First-principles data

## ZnMgGeO₄ [Cm, no. 8]
WC results
formation energy from the elements: -1.8 eV atom⁻¹

## Au₂Nb [Cmcm, no. 63]
rev-vdW-DF2 results
remark: doubtful: it includes the strain energy of another functional's geometry
formation energy from the elements: -0.1 eV atom⁻¹